Simulation summary

[rev-vdW-DF2] Ir(Me-amd)(CO)2 adsorbed on Ir(111), Me-amd: N,N'-dimethylacetamidinate: shortest bond from adsorbate Ir to surface Ir = 2.55 Å, nearest-neighbour C_ads–Ir_surf distance = 1.95 Å, maximum Ir–N bond distance in the adsorbate = 2.05 Å, maximum C–N bond distance in the adsorbate = 1.44 Å, length of the C–C bond in the adsorbed state = 1.49 Å, adsorbate Ir–C bond length = 2.07 Å